Simulation summary

1. Li2TaNbO6 in R3, +2.4% uniaxial strain along [1-100]: PBE calculated band gap 3.4 eV